First-principles data

| compound | case | functional | remark | initial-state In 1s core-level binding energy shift relative to the In average in the defect-free film [eV] | initial-state indium 1s core-electron binding energy minus that of the same atom without the defect [eV] |
|---|---|---|---|---|---|
| amorphous oxide with a metal composition of In:Ga:Zn = 2:1:3 | In atom (bonded to 6 O; 3.31 Å from the defect) at interstitial H (charge -1; as H on metal; nearest metals Zn at 1.6 Å, In at 1.9 Å, In at 3.1 Å, In at 3.3 Å and Zn at 3.5 Å) | r2SCAN | not checked against measurements; a learned potential made the glass; usually not the lowest form at this charge; without the cell's charged background, about 0.2 eV higher per unit of positive charge; with the core hole its sign may differ | -0.17 | -0.02 |
| non-crystalline In-Ga oxide of metal composition In:Ga = 1:2 | In atom (bonded to 6 O; to 5 O without the defect; 3.96 Å from the defect) at interstitial H (charge -1; as H on metal; nearest metals Ga at 1.6 Å, Ga at 2.2 Å, Ga at 2.6 Å, In at 2.8 Å and Ga at 3.1 Å) | r2SCAN | not checked against measurements; a learned potential made the glass; usually not the lowest form at this charge; without the cell's charged background, about 0.2 eV higher per unit of positive charge; with the core hole its sign may differ | -0.08 | -0.03 |
| non-crystalline In-Ga oxide of metal composition In:Ga = 1:1 | In atom (bonded to 6 O; 3.36 Å from the defect) at interstitial H (charge +1; as a hydroxyl; nearest metals In at 2.6 Å, In at 2.6 Å, In at 3.0 Å, In at 3.4 Å and In at 3.4 Å) | r2SCAN | not checked against measurements; a learned potential made the glass; without the cell's charged background, about 0.2 eV higher per unit of positive charge; with the core hole its sign may differ | 0.21 | 0.00 |
| amorphous oxide with a metal composition of In:Ga:Zn = 2:1:2 | In atom (bonded to 5 O; 3.66 Å from the defect) at an O vacancy (charge +2; the missing O was bonded to 2 In and 1 Zn; nearest metals In at 2.3 Å, Zn at 2.6 Å, Zn at 2.8 Å, In at 2.9 Å and Zn at 3.2 Å) | r2SCAN | not checked against measurements; a learned potential made the glass; without the cell's charged background, about 0.2 eV higher per unit of positive charge; with the core hole its sign may differ | 0.51 | 0.35 |
| amorphous In-Ga oxide (In:Ga = 3:1) | In atom (bonded to 5 O; to 6 O without the defect; 2.57 Å from the defect) at an O vacancy (charge 0; the missing O was bonded to 3 In; nearest metals In at 1.6 Å, In at 2.2 Å, In at 2.6 Å, In at 2.8 Å and Ga at 3.0 Å) | r2SCAN | not checked against measurements; a learned potential made the glass; with the core hole its sign may differ | 0.55 | 0.38 |
| non-crystalline In-Zn oxide of metal composition In:Zn = 2:1 | In atom (bonded to 5 O; 2.66 Å from the defect) at interstitial H (charge +1; as a hydroxyl; nearest metals Zn at 2.3 Å, In at 2.6 Å, In at 2.7 Å, In at 2.8 Å and In at 3.0 Å) | r2SCAN | not checked against measurements; a learned potential made the glass; without the cell's charged background, about 0.2 eV higher per unit of positive charge; with the core hole its sign may differ | 0.02 | 0.38 |
| non-crystalline InGaZnO$_{4}$ | In atom (bonded to 4 O and 1 H; to 5 O without the defect; 1.85 Å from the defect) at an O vacancy holding one H (charge -1; as H on metal; the missing O was bonded to 2 In, 1 Ga and 1 Zn; nearest metals In at 1.8 Å, Zn at 1.9 Å, Ga at 2.3 Å, In at 2.6 Å and Zn at 3.0 Å) | r2SCAN | not checked against measurements; a learned potential made the glass; it may ionize in a larger cell; metals trap two of the electrons, and in HSE06 such forms are almost never as stable as charge +1; without the cell's charged background, about 0.2 eV higher per unit of positive charge; with the core hole its sign may differ | -0.58 | -0.17 |
| amorphous oxide with a metal composition of In:Ga:Zn = 5:1:3 | In atom (bonded to 5 O; 2.61 Å from the defect) at an O vacancy holding one H (charge +1; as H on metal; the missing O was bonded to 2 In and 2 Zn; nearest metals In at 1.9 Å, Zn at 2.0 Å, Zn at 2.4 Å, In at 2.6 Å and Ga at 3.5 Å) | r2SCAN | not checked against measurements; a learned potential made the glass; without the cell's charged background, about 0.2 eV higher per unit of positive charge; with the core hole its sign may differ | 0.05 | -0.34 |
| non-crystalline In-Zn oxide of metal composition In:Zn = 5:1 | In atom (bonded to 6 O; 2.97 Å from the defect) at an O vacancy holding two H (charge +2; as one H on metal and a hydroxyl; the missing O was bonded to 3 In; nearest metals In at 1.9 Å, In at 2.2 Å, In at 2.7 Å, In at 3.1 Å and In at 3.3 Å) | r2SCAN | not checked against measurements; a learned potential made the glass; without the cell's charged background, about 0.2 eV higher per unit of positive charge; with the core hole its sign may differ | -0.01 | 0.19 |
| amorphous oxide with a metal composition of In:Ga:Zn = 3:2:1 | In atom (bonded to 6 O; 3.90 Å from the defect) at an O vacancy (charge 0; the missing O was bonded to 1 In, 1 Ga and 2 Zn; nearest metals Ga at 1.7 Å, Zn at 2.0 Å, In at 2.4 Å, Zn at 2.5 Å and Ga at 3.2 Å) | r2SCAN | not checked against measurements; a learned potential made the glass; with the core hole its sign may differ | -0.08 | -0.04 |
| amorphous oxide with a metal composition of In:Ga:Zn = 3:1:1 | In atom (bonded to 6 O; to 5 O without the defect; 2.63 Å from the defect) at interstitial H (charge -1; as a hydroxyl; nearest metals In at 2.6 Å, Zn at 2.8 Å, In at 2.8 Å, In at 2.9 Å and In at 3.0 Å) | r2SCAN | not checked against measurements; a learned potential made the glass; it may ionize in a larger cell; metals trap two of the electrons, and in HSE06 such forms are almost never as stable as charge +1; includes a lasting rearrangement of the glass; without the cell's charged background, about 0.2 eV higher per unit of positive charge; with the core hole its sign may differ | 0.28 | -0.04 |
| non-crystalline In-Ga oxide of metal composition In:Ga = 2:1 | In atom (bonded to 5 O; 3.84 Å from the defect) at interstitial H (charge -1; as a hydroxyl; nearest metals Ga at 2.6 Å, In at 2.7 Å, In at 2.7 Å, In at 2.8 Å and Ga at 3.0 Å) | r2SCAN | not checked against measurements; a learned potential made the glass; it may ionize in a larger cell; metals trap two of the electrons, and in HSE06 such forms are almost never as stable as charge +1; without the cell's charged background, about 0.2 eV higher per unit of positive charge; with the core hole its sign may differ | 0.39 | -0.12 |
| non-crystalline In-Zn oxide of metal composition In:Zn = 1:1 | In atom (bonded to 5 O; to 6 O without the defect; 2.80 Å from the defect) at interstitial H (charge -1; as a hydroxyl; nearest metals Zn at 2.5 Å, Zn at 2.7 Å, In at 2.8 Å, In at 2.8 Å and In at 3.0 Å) | r2SCAN | not checked against measurements; a learned potential made the glass; it may ionize in a larger cell; metals trap two of the electrons, and in HSE06 such forms are almost never as stable as charge +1; without the cell's charged background, about 0.2 eV higher per unit of positive charge; with the core hole its sign may differ | 0.30 | 0.36 |
| non-crystalline In$_{2}$O$_{3}$ | In atom (bonded to 6 O; 3.59 Å from the defect) at an O vacancy holding one H (charge -1; as H on metal; the missing O was bonded to 4 In; nearest metals In at 1.9 Å, In at 2.2 Å, In at 2.4 Å, In at 2.4 Å and In at 3.4 Å) | r2SCAN | not checked against measurements; a learned potential made the glass; it may ionize in a larger cell; metals trap two of the electrons, and in HSE06 such forms are almost never as stable as charge +1; includes a lasting rearrangement of the glass; without the cell's charged background, about 0.2 eV higher per unit of positive charge; with the core hole its sign may differ | 0.01 | 0.20 |
| amorphous oxide with a metal composition of In:Ga:Zn = 5:1:6 | In atom (bonded to 6 O; 3.68 Å from the defect) at an O vacancy holding two H (charge +2; as one H on metal and a hydroxyl; the missing O was bonded to 1 In and 2 Zn; nearest metals Zn at 1.9 Å, Zn at 2.0 Å, In at 2.2 Å, Zn at 2.7 Å and Zn at 3.1 Å) | r2SCAN | not checked against measurements; a learned potential made the glass; without the cell's charged background, about 0.2 eV higher per unit of positive charge; with the core hole its sign may differ | -0.17 | -0.05 |
| amorphous oxide with a metal composition of In:Ga:Zn = 10:1:1 | In atom (bonded to 5 O and 1 H; to 5 O without the defect; 2.08 Å from the defect) at interstitial H (charge -1; as H on metal; nearest metals Zn at 1.9 Å, Ga at 2.0 Å, In at 2.1 Å, In at 3.1 Å and In at 3.1 Å) | r2SCAN | not checked against measurements; a learned potential made the glass; usually not the lowest form at this charge; without the cell's charged background, about 0.2 eV higher per unit of positive charge; with the core hole its sign may differ | -0.14 | -0.12 |
| amorphous In-Ga-Zn oxide (In:Ga:Zn = 4:1:1) | In atom (bonded to 5 O and 1 H; to 6 O without the defect; 1.84 Å from the defect) at interstitial H (charge -1; as H on metal; nearest metals Zn at 1.8 Å, In at 1.8 Å, Zn at 3.2 Å, Ga at 3.4 Å and Ga at 3.7 Å) | r2SCAN | not checked against measurements; a learned potential made the glass; usually not the lowest form at this charge; includes a lasting rearrangement of the glass; without the cell's charged background, about 0.2 eV higher per unit of positive charge; with the core hole its sign may differ | -0.23 | 0.36 |
| amorphous oxide with a metal composition of In:Ga:Zn = 1:4:1 | In atom (bonded to 5 O; 3.49 Å from the defect) at interstitial H (charge -1; as H on metal; nearest metals Zn at 1.7 Å, Zn at 1.7 Å, Ga at 2.6 Å, Ga at 3.1 Å and In at 3.3 Å) | r2SCAN | not checked against measurements; a learned potential made the glass; usually not the lowest form at this charge; without the cell's charged background, about 0.2 eV higher per unit of positive charge; with the core hole its sign may differ | 0.53 | 0.23 |
| non-crystalline In-Ga oxide of metal composition In:Ga = 1:5 | In atom (bonded to 4 O and 1 H; to 4 O without the defect; 1.92 Å from the defect) at an O vacancy with one H 2.8 Å away (charge -1; as H on metal; the missing O was bonded to 3 Ga; the metals nearest to the vacant site are Ga at 1.5 Å, Ga at 1.7 Å, Ga at 2.2 Å, Ga at 3.2 Å and Ga at 3.3 Å) | r2SCAN | not checked against measurements; a learned potential made the glass; metals trap two of the electrons, and in HSE06 such forms are almost never as stable as charge +1; without the cell's charged background, about 0.2 eV higher per unit of positive charge; with the core hole its sign may differ | 0.19 | -0.02 |